Simulation summary

Calculations on the (110) surface of Ag4CuZn5 in P4/mmm (6.3 Å film) with r2SCAN meta-GGA yield a work function Φ of 4.51 eV. With DFT (PBEsol), we obtain for a (11-20)-oriented HfZrN surface in #156 (8.1 Å film) an E_surf of 2.25 J m⁻². Calculations on the Au_Pd defect in Rh2PdAl3 in #123 (1 in 4) with DFT (PBEsol) yield a N(E) within ~0.4 eV of EF of 0.315 states/eV per atom. With HSE06 hybrid DFT, we obtain for Ti5Pd3 in P4/mmm a N(E) within ~0.4 eV of EF of 0.622 states/eV per atom. With HSE06 hybrid DFT, we obtain for the V_Si^× defect in a sheet of silicon ditelluride (24-atom cell) a computed largest energy gap near the Fermi level of 1.900 eV and a computed E_LUMO − E_HOMO of 1.900 eV. With CAM-B3LYP, we obtain for the Sb_Ag defect in AgNCO in #11 (1 in 8) (remark: doubtful) a computed largest energy gap near the Fermi level of 3.959 eV. Calculations on Sc2PdSi2 in #127 with TM yield a N(E) within ~0.2 eV of EF of 0.544 states/eV per atom. Calculations on the (100) surface of Ag3Cu in P4/nmm (7.1 Å film) with DFT-LDA yield a N(E) within ~0.2 eV of EF of 0.298 states/eV per atom.